Simulation summary

With r2SCAN+rVV10, we obtain for a single Ir adatom at a close-packed step on the Cu(100) surface (remark: this method missed its lab check on metal adatoms; one such structure, met by chance) an adsorption energy vs. the gas-phase atom in the incorporated or restructured geometry of -6.385 eV.